Compound, Case, Theory, Remark, Result
amorphous indium-gallium oxide (1:2 In:Ga), hydroxyl's O at interstitial H (charge +1), HSE06 ΔSCF on r2SCAN geometries, "a learned potential made the glass; without the cell's charged background, about 0.2 eV higher per unit of positive charge; some sites aren't minima in HSE06; some sites include a lasting rearrangement of the glass", "mean O 1s core-level binding-energy shift over 32 sites (relative to the O mean in the defect-free film) 1.31 eV; O 1s binding energy minus its mean over O atoms in the defect-free film, lowest of 32 sites 0.59 eV; maximum ΔEB(O 1s) over 32 sites, referenced to the mean for O in the defect-free film 2.44 eV; mean O 1s binding energy of the 7 sites bound to 2 Ga minus that of all O atoms in the defect-free film 1.62 eV; O 1s core-level shift (CLS) from the mean O 1s binding energy of the defect-free film, averaged over the 7 sites with 2 In and 1 Ga nearest neighbours 1.22 eV; O 1s core-level shift (CLS) from the mean O 1s binding energy of the defect-free film, averaged over the 10 sites with 1 In and 1 Ga nearest neighbours 1.30 eV"
HfO2/SiO2 on Si(001), O atom (bonded to 3 Hf at 2.09 to 2.17 Å; 4.8 Å from the defect's centre; 3.3 Å into the amorphous HfO2 from the SiO2/HfO2 interface nearest the channel's upper face) at an O vacancy (charge 0; 2.7 Å into the amorphous HfO2 from the SiO2/HfO2 interface nearest the channel's upper face) in a stack, PBEsol ΔSCF on HSE06 geometries, atoms' shifts narrowly missed their lab check; one small model of the interface; a final state kept from drawing electrons into an empty level; includes this model's interface dipole, "O 1s XPS chemical shift from the mean line inside the amorphous SiO2 on the top face of the channel in the defect-free stack -1.55 eV; O 1s initial-state shift relative to the mean line in the amorphous SiO2 atop the channel, without the defect -0.19 eV; final-state part of the O 1s CLS referenced to the defect-free amorphous SiO2 mean line on the channel's upper face -1.36 eV"
amorphous InGaZnO_x (In/Ga/Zn molar ratio 5/1/6), O atom (of those within 4 Å) whose 1s level changes most at an O vacancy holding two H (charge 0), HSE06 ΔSCF on r2SCAN geometries, not checked against measurements; a learned potential made the glass; some sites include a lasting rearrangement of the glass, "mean O 1s core-level binding-energy shift over 6 sites (relative to the O mean in the defect-free film) -0.11 eV; O 1s binding energy minus its mean over O atoms in the defect-free film, lowest of 6 sites -0.48 eV; maximum ΔEB(O 1s) over 6 sites, referenced to the mean for O in the defect-free film 0.40 eV; 1σ width of the O 1s core-level shift (CLS) distribution for 6 sites 0.32 eV"
(-111)-oriented monoclinic HfO2 after surface hydroxylation (2.3 × 10¹⁴ terminal and 2.3 × 10¹⁴ bridging OH groups/cm²), "O atom (in Br2HHfO; bonded to H and Hf, and to Hf of the surface) of the adsorbed product of the step O-HfBr3* + H2O → O-HfBr2(OH)* + HBr (earlier: HfBr4 binds at O-H and loses Br as HBr), areal coverage of 0.76 per square nanometer", r2SCAN ΔSCF on r2SCAN+rVV10 geometries, not checked against measurements; the product may have lower forms, ΔBE(O 1s) vs. gas-phase H2O (reference O bonded to 2 H) -3.14 eV; initial-state term of ΔEB(O 1s) relative to O attached to 2 H in H2O gas 0.19 eV; final-state term of ΔBE(O 1s) vs. gas-phase H2O (reference O bonded to 2 H) -3.33 eV
TiN(001)/amorphous Ta2O5/TiN(001) with an excess of 5.2 O atoms nm⁻², O atom (bonded to 1 Al at 1.79 Å and 1 Ta at 1.87 Å with an angle of 144°; bonded to the added Al; 2.0 Å into the amorphous Ta2O5 from the electrode's outer plane) at Al on Ti's site (0.3 Å outside the electrode's outer plane) in a stack, r2SCAN ΔSCF, atoms' shifts narrowly missed their lab check; one small model of the interface; the shift's zero is unsure by a few tenths of an eV, "EB(O 1s) − ⟨EB⟩(O 1s in defect-free amorphous Ta2O5, 3–5.5 Å from the metal) -0.58 eV"
amorphous HfO2 capacitor with Ti3AlC(001) electrodes, O atom (bonded to 1 Ti at 2.00 Å and 2 Hf at 2.00 to 2.04 Å; 4.1 Å from the defect's centre; 2.0 Å into the amorphous HfO2 from the electrode's outer plane) at a C vacancy (2.0 Å into the electrode from the electrode's outer plane) in a stack, r2SCAN ΔSCF, atoms' shifts narrowly missed their lab check; one small model of the interface; the stack's own moments are left out, defect-induced shift in the O 1s binding energy of the same atom -0.03 eV
SiO2 on 3C-SiC(001), O atom (bonded to 1 H at 0.96 Å and 1 Si at 1.61 Å with an angle of 120°; 3.5 Å into the amorphous SiO2 from the interface) in a stack, HSE06 ΔSCF, atoms' shifts narrowly missed their lab check; one small model of the interface, O 1s chemical shift from the average binding energy in the bulk-like region of the amorphous SiO2 0.22 eV
Al2O3-covered GaN(0001), O atom (bonded to 3 Al at 1.72 to 1.87 Å; 3.0 Å from the defect's centre; 2.9 Å into the amorphous Al2O3 from the interface at the Ga face (0001) of GaN) at interstitial H (charge -1; 4.2 Å into the amorphous Al2O3 from the interface at the Ga face (0001) of GaN) in a stack, HSE06 ΔSCF, atoms' shifts narrowly missed their lab check; one small model of the interface; the glass has partly ordered, O 1s chemical shift from the average binding energy in the bulk-like region of the amorphous Al2O3 in the absence of the defect -1.14 eV
amorphous InGaZnO_x (In/Ga/Zn molar ratio 2/1/2), "O atom (neighbours Ga at 1.89 Å (which has 4 O), Ga at 1.90 Å (5 O), In at 2.33 Å (6 O), In at 2.48 Å (6 O)), quenched structure 7, no defects", LAK ΔSCF on r2SCAN geometries, not checked against measurements; a learned potential made the glass, O 1s XPS binding energy shift vs. the mean over O atoms in the defect-free film 0.82 eV
low-density amorphous InGaZnO4 (4.75 g/cm³), hydroxyl's O at interstitial H (charge -1; with two electrons trapped on metals), HSE06 ΔSCF on r2SCAN geometries, "a learned potential made the glass; without the cell's charged background, about 0.2 eV higher per unit of positive charge; some sites may ionize in a larger cell; some sites aren't minima in HSE06; some sites include a lasting rearrangement of the glass; most sites are probably less stable than at charge +1", "mean O 1s core-level binding-energy shift over 34 sites (relative to the O mean in the defect-free film) 1.08 eV; O 1s binding energy minus its mean over O atoms in the defect-free film, lowest of 34 sites -0.16 eV; maximum ΔEB(O 1s) over 34 sites, referenced to the mean for O in the defect-free film 2.10 eV"
clean hexagonal La2O3(0001), "O atom (bonded to C, and to La of the surface; accepting an H bond from O) of intact adsorbed acetylacetone (enol), areal coverage of 0.83 per square nanometer", r2SCAN ΔSCF on r2SCAN+rVV10 geometries, "not checked against measurements; at best metastable, as a reacted form is lower; a little less sure, as it converged slowly", O 1s binding energy minus that of O bonded to C in gaseous acetylacetone -1.82 eV; screening (final-state) part of the O 1s binding-energy shift vs. O bonded to C in gas-phase acetylacetone -1.28 eV
amorphous indium-zinc oxide (2:1 In:Zn), "O atom (of a hydroxyl; neighbours Zn at 2.10 Å (which has 4 O), In at 2.15 Å (5 O), In at 2.23 Å (5 O); H at 1.016 and 2.27 Å; 1.02 Å from the defect) at two interstitial H from a split H2 (charge 0; as one H on metal and a hydroxyl; the metals nearest to either H are Zn at 1.8 Å, In at 2.0 Å, Zn at 2.5 Å, In at 2.6 Å and In at 2.6 Å)", LAK ΔSCF on r2SCAN geometries, a learned potential made the glass, O 1s XPS binding energy shift vs. the mean over O atoms in the defect-free film 2.09 eV
bilayer of a-HfO2 on top of a-InGaZn4O7, O atom (bonded to 1 H at 0.97 Å and 2 Hf at 2.13 to 2.18 Å; bonded to the added H; 4.4 Å into the amorphous HfO2 from the interface) at an O vacancy with added H (charge +3; 5.1 Å into the amorphous HfO2 from the interface) in a stack, r2SCAN ΔSCF on HSE06 geometries, atoms' shifts narrowly missed their lab check; one small model of the interface; includes a wider rearrangement of the stack; atoms move off their sites; the passivant doesn't stay bonded at the defect; the defect has rebonded away from its first site, defect-induced shift in the O 1s binding energy of the same atom 2.52 eV
GeO2 layer on the (001) surface of germanium, O atom (bonded to 2 Ge at 1.72 to 1.73 Å with an angle of 158°; 3.6 Å from the defect's centre; 2.9 Å into the amorphous GeO2 from the interface) at a Ge dangling bond (backed by two Ge and one O) with added F (charge 0; 0.1 Å into the Ge from the interface) in a stack, HSE06 ΔSCF, atoms' shifts narrowly missed their lab check; one small model of the interface, O 1s chemical shift from the average binding energy in the bulk-like region of the amorphous GeO2 in the absence of the defect -0.20 eV
amorphous HfO2 between TiN(001) electrodes, O atom (bonded to 3 Hf at 2.01 to 2.20 Å; 3.1 Å from the defect's centre; 4.3 Å into the amorphous HfO2 from the electrode's outer plane) at interstitial N (2.2 Å into the amorphous HfO2 from the electrode's outer plane) in a stack, LAK ΔSCF on r2SCAN geometries, "atoms' shifts narrowly missed their lab check; one small model of the interface; the stack has a lower, rebuilt form; includes a wider rearrangement of the stack", defect-induced shift in the O 1s binding energy of the same atom -1.20 eV
amorphous InGaZnO_x (In/Ga/Zn molar ratio 5/1/3), O atom (of those within 4 Å) whose 1s level changes most at an O vacancy (charge 0), r2SCAN ΔSCF, not checked against measurements; a learned potential made the glass; some sites may ionize in a larger cell; some sites aren't minima in HSE06, "mean O 1s core-level binding-energy shift over 21 sites (relative to the O mean in the defect-free film) -0.15 eV; O 1s binding energy minus its mean over O atoms in the defect-free film, lowest of 21 sites -1.00 eV; maximum ΔEB(O 1s) over 21 sites, referenced to the mean for O in the defect-free film 0.57 eV; 1σ width of the O 1s core-level shift (CLS) distribution for 21 sites 0.36 eV; O 1s core-level shift (CLS) from the mean O 1s binding energy of the defect-free film, averaged over the 6 sites with 2 In and 1 Ga nearest neighbours -0.12 eV; O 1s core-level shift (CLS) from the mean O 1s binding energy of the defect-free film, averaged over the 5 sites with 3 In and 1 Zn nearest neighbours -0.33 eV"